First-principles data

* the gas-phase dissociative electron attachment e⁻ + Ni(CO)2(NCMe) → Ni(CO)(NCMe)⁻ + CO, NCMe: acetonitrile: r²SCAN-D4//ωB97X-D3(BJ) (remark: not checked against measurements; the double hybrid and the other functionals disagree) 0 K thermochemical threshold energy 1.08 eV